| Compound | Space group | System | Functional | Remark | Result |
|---|---|---|---|---|---|
| Ti3Zr3SiAs2 | P31m, #157 | - | DFT (r2SCAN) | - | density of states within about 0.4 eV of the Fermi level 0.522 states/eV per atom |
| SnIr6Sc5 | C2/m, #12 | Ti atom occupying a Sc lattice site (site 2 of 3), 1 in every 10 substituted | r²SCAN+SOC | - | density of states within about 0.4 eV of the Fermi level 0.299 states/eV per atom |
| Co2Mn | Fd-3m, #227 | - | DFT (r2SCAN) | - | density of states within about 0.4 eV of the Fermi level 0.737 states/eV per atom; spin polarisation near the Fermi level -62.54 %; largest spin moment on one atom 3.710 μB |
| Al4Ir5Hf | P4/mmm, #123 | - | r²SCAN+D3(BJ)-ATM | doubtful | density of states within about 0.4 eV of the Fermi level 0.176 states/eV per atom |